Simulation summary

r2SCAN+rVV10 run on ZrBi₄ [#121] finished: mean Bader basin volume (Zr) = 16.6 Å³, mean Bader basin volume (Bi) = 33.5 Å³
r2SCAN+rVV10 run on C20H26N4O6S2 [P-1] finished: energy above hull = 238 meV/atom, cohesive energy = 4.66 eV/atom, density = 1.45 g/cm³
DFT-r2SCAN run on Cu₆Zn [#148] finished: volume = 12 Å³ per atom
DFT-r2SCAN run on Li₂UNpN₄ [#119] finished: electron density of states mass = 13 m_e, effective density of conduction states at 300 K = 1.2e+21 per cm³, distance to the next conduction band of its spin = 0.00 eV, hole mass = 6.8 m_e, hole density of states mass = 6.7 m_e, effective density of valence states at 300 K = 4.3e+20 per cm³
r2SCAN+U run on Zn₃Cr₄PaO₁₂ [#204] finished: states at the Fermi level = 0.35 per eV per atom
DFT-r2SCAN run on palladium(II) diphosphate (Pd₂P₂O₇) [#12] finished: volume = 13 Å³ per atom
DFT-r2SCAN run on ZrNiSb [F-43m] finished: states at the Fermi level = 0.55 per eV per atom
DFT-r2SCAN run on Ba₂CaAmO₆ [#14] finished: quadrupole coupling size (Ca) = 0.722 MHz, highest NQR line (Ca) = 0.140 MHz
DFT-r2SCAN run on Mg3Ag2Zn4 [C2/m] finished: plasma frequency = 6.09 eV, rms Fermi velocity = 10.4 ×10⁵ m/s, resistivity times mean free path = 14.8 ×10⁻¹⁶ Ω m², lowest plasma frequency = 4.42 eV, highest plasma frequency = 6.99 eV, resistivity times mean free path along best axis = 11.7 ×10⁻¹⁶ Ω m²
r2SCAN+rVV10 run on Cs₄InSbBr₁₂ [#123] finished: band centre from the valence band top (filled shells, Sb 5s) = -10.51 eV, electrons per atom (filled shells, Sb 5p) = 2.4, electrons per atom (filled shells, Br 4p) = 5.4, band centre from the valence band top (filled shells, Br 4p) = -1.60 eV
DFT-r2SCAN run on FePt₂Cu₃ [#70] finished: calculated band gap = 0.0 eV
r2SCAN+rVV10 run on Ge₂SiAs₃ [#12] finished: nearest neighbours (Si–As) = 2.37 Å, nearest neighbours (Ge–Si) = 2.39 Å, nearest neighbours (Ge–As) = 2.45 Å, nearest neighbours (Ge–Ge) = 2.45 Å
r2SCAN+U run on FrEuMo₂O₈ [#164] finished: formation energy = -2.4 eV per atom
r2SCAN+rVV10 run on KMgAlCl₆ [#163] finished: hole mass (in the ab plane) = 5.1 m_e, hole mass (along c) = 12 m_e
DFT-r2SCAN run on KCu4AsS4 [P21] finished: mean Bader charge (K) = 0.83 e, mean Bader charge (Cu) = 0.44 e, mean Bader charge (As) = 0.71 e, mean Bader charge (S) = -0.83 e
r2SCAN+U run on FrLiWO₄ [#82] finished: energy above hull = 0.0 meV/atom, density = 5.30 g/cm³
DFT-r2SCAN run on Sm2As4O9 [P-1] finished: electron mass (at 26° from [110]) = 1.3 m_e, electron mass (at 15° from the normal to the ab plane) = 2.2 m_e, electron mass (at 19° from [1−10]) = 4.2 m_e
DFT-r2SCAN run on CrNiRh₂ [#123] (remark: metallic, and in good metals electrons carry most of the heat) finished: bulk over shear modulus = 1.64, longitudinal sound speed = 6.01 km/s, transverse sound speed = 3.49 km/s, mean sound speed = 3.87 km/s, Debye temperature = 492 K, minimum lattice thermal conductivity = 1.3 W/(m K)
r2SCAN+SOC run on C₁₅H₁₄FeO₄ [#9] finished: valence spin splitting = 1 meV, conduction spin splitting = 2 meV
DFT-r2SCAN run on SrLaAuSi₃ [#69] finished: colour CIELAB (L*) = 73, colour CIELAB (a*) = -5, colour CIELAB (b*) = 1, colour CIELAB (C*) = 5
r2SCAN+rVV10 run on C24H12B2N4O4 [P-1] finished: nearest neighbours (C–H) = 1.08 Å, nearest neighbours (C–N) = 1.16 Å, nearest neighbours (C–C) = 1.35 Å, nearest neighbours (C–O) = 1.37 Å, nearest neighbours (B–O) = 1.39 Å
DFT-r2SCAN run on BaNi₂In₃ [#63] finished: interband ε2 (3 eV) = 11, interband ε2 (5 eV) = 7.4
r2SCAN+SOC run on CaMnGe [P4/nmm] finished: magnetic anisotropy constant = 0.41 MJ/m³, magnetic anisotropy energy = 0.16 meV per magnetic atom
DFT-r2SCAN run on Nb₂W [#69] finished: field gradient Vzz (Nb) = -2.38 ×10²¹ V/m², field gradient's asymmetry (Nb) = 0.88, quadrupole coupling size (Nb) = 18.4 MHz, highest NQR line (Nb) = 2.87 MHz, field gradient Vzz (W) = -8.82 ×10²¹ V/m², field gradient's asymmetry (W) = 0.86